[PBEsol ΔSCF on r2SCAN geometries] 2H-WSe2 (space group P63/mmc), vacancy of W next to interstitial H, 2H polytype, at the measured lattice, charge -1, atom: Se with 2 W at 2.48 Å, 2.6 Å from the defect (remark: such values missed their lab check, which had only other elements; the ground state's spin is unsure; less sure, as charge may have moved towards the hole): Se 3d XPS chemical shift relative to the defect-free host = -1.29 eV